First-principles data

lone molybdenum adatom on a pseudomorphic Nb monolayer film on Ta(110) by r²SCAN+rVV10 (remark: not checked against measurements; the added element's arrangement is assumed) -> hopping diffusion barrier in the easiest direction 0.423 eV
gas-phase ligand-exchange reaction TaF$_5$ + BH$_3$ → TaHF$_4$ + BH$_2$F by ωB97X-D3(BJ) -> Ta-H distance (new bond in the first product) 1.75 Å, Ta-H Mayer bond order (new bond in the first product) 0.98, Hirshfeld charge on the Ta in the first product 0.94 e, B-F distance (new bond in the second product) 1.32 Å, B-F Mayer bond order (new bond in the second product) 1.21, Hirshfeld charge on the B in the second product 0.26 e